- Re2Ta2V in I4/mmm, spin-orbit: if heavy: the Boltzmann equation for a metal (r2SCAN, scaled by Ziman's formula, with PBEsol's spin-orbit correction) Ziman resistivity ρe-ph at T = 77 K (r²SCAN plus SOC correction, if any) 0.74 μΩ cm
- Mo3Ta2W in P-3m1: the Boltzmann equation for a metal (r2SCAN, scaled by Ziman's formula, with PBEsol's spin-orbit correction) Ziman resistivity ρe-ph at T = 77 K (r²SCAN plus SOC correction, if any) 0.57 μΩ cm